{"formula": "an O vacancy with added H near the interface of monoclinic HfO2(001) on amorphous SiO2", "case": "0.7 Å into the monoclinic HfO2 from interface 1", "xc": "TASK", "remark": "one site in one model; a metastable level in HSE06; includes a wider rearrangement of the stack; its rebonding leaves an atom further out short of a bond; the same calculation in HSE06 missed its lab check", "ε(+1/0) − E_VBM (monoclinic HfO₂) [eV]": 4.43, "ε(0/-1) − E_VBM (monoclinic HfO₂) [eV]": 4.44}